First-principles data

SnZnO₂ (#99) by MACE-MPA-0 (machine-learned potential) (remark: doubtful: it includes the strain energy of another functional's geometry) -> E_form -1.24 eV/atom